Computed values

Compound	Symmetry	Case	experiment	Functional	Remark	Result
NbLiS3	R-3	point defect Cd_Li, 1/6 substitution	-	DFT (PBEsol)	-	calculated widest gap near the Fermi level 0.680 eV; calculated gap between filled and empty levels 0.000 eV
alpha-HAlO2	-	(0 1 0) face, 7.1 Å thick film	HAlO2 (boehmite, Cmcm): mean surface energy 0.5 J/m² (surface enthalpy)	SevenNet-0 (machine-learned potential)	-	surface energy 1.6 J/m2
GeSi4C	Imm2	(0 1 0) face, 7.3 Å thick film	-	r2SCAN meta-GGA	-	density of states within about 0.2 eV of the Fermi level 0.175 states/eV per atom
wurtzite MgTe	P63mc	(11-20) surface, 11.5 Å film	-	r²SCAN+D4	-	electron affinity 2.8 eV
AgNaN2O4	Cm	point defect C_N (site 2 of 2), x_C = 12.5%	-	DFT (PBEsol)	-	net spin moment of the cell 1 μB; largest spin moment on one atom 0.510 μB
InN	-	(110) thin film, ca. 8 Å thick, outermost indium exchanged for scandium	-	DFT (PBE)	doubtful: the gap is so narrow that the bands may be crossed or inverted	calculated band gap 0.1 eV
rutile SnO2	P42/mnm	neutral Li interstitial, 24-atom cell, O-rich	-	PBE+D3(BJ)	doubtful: it includes the strain energy of another functional's geometry	formation energy -1.3 eV
OsO2	P42/mnm	H substituting for O, 1 in 16	-	DFT (PBEsol)	-	lattice constant a 4.479 Å; lattice constant c 3.158 Å; mean distance from the doped site to its 3 nearest neighbours 1.934 Å; change in volume per atom -0.733 %
PbCdSTe	R3m	(11-20) face, 6.3 Å thick film	-	r2SCAN meta-GGA	-	calculated band gap 2.2 eV
Ni2Co2Fe	C2/m	(1 0 0) face, 10.6 Å thick film	-	MACE-MPA-0 (machine-learned potential)	-	surface energy 2.4 J/m2
ZrHf3O8	Pmm2	point defect Sc_Hf (site 1 of 2), 1/6 substitution	-	PET-OMat-S+D3(BJ) (machine-learned potential)	-	substitution energy 2.8 eV
GaAl4Sb5	Imm2	(100) surface, 8.7 Å film	-	LAK	doubtful: it includes the strain energy of another functional's geometry	surface energy 0.6 J/m2
VWS2Se2	P-6m2	point defect Sb_Se, 1/8 substitution	-	PBE+D3(BJ)	doubtful	net spin moment of the cell 1.929 μB
BiSb3Se3Te3	Cm	-	-	r2SCAN meta-GGA	doubtful: it includes the strain energy of another functional's geometry	formation energy -0.2 eV/atom
TiHfO4	Pmc21	point defect Ta_Hf, 1/4 substitution	-	r2SCAN meta-GGA	doubtful	lattice constant b 9.204 Å
Pd3W3SiGe2	P-6	-	-	PET-OMat-S (machine-learned potential)	-	shear modulus (Hill average) 71.94 GPa; Young's modulus (Hill average) 191.8 GPa; highest zone-centre vibration of the computed cell 376.9 cm⁻¹
Sb4S3Te3	P21/m	-	-	HSE06@PBE	-	calculated band gap 0.8 eV
CuAg3Br4	P-43m	-	-	GFN1-xTB (tight binding)	-	volume 30 Å³/atom
TiNa4P2O9	Cmme	point defect Cd_Na (site 1 of 3), 1/8 substitution	-	DFT (PBEsol)	doubtful	net spin moment of the cell 0.926 μB; largest spin moment on one atom 0.312 μB
LaRu2P2	I4/mmm	-	-	PET-MAD-S 1.6 (machine-learned potential)	-	formation energy -1.2 eV/atom
CaMnO3	Pnma	(100) surface, 5.4 Å film	-	DFT (PBE)	not the ground state	largest spin moment on one atom 2.224 μB
rock salt CdS	Fm-3m	-	CdS (P63mc): band gap 2.42 eV (bulk)	DFT (PBE)	-	calculated band gap 0.2 eV
GeSi3O8	Cmmm	neutral point defect V_O (site 2 of 3), 24-atom supercell, referenced to the pure elements	-	PBE+D3(BJ)	doubtful: it includes the strain energy of another functional's geometry	formation energy 5.2 eV
Zn3CdS2Se2	P3m1	-	-	DFT (PBE)	-	bulk modulus 58 GPa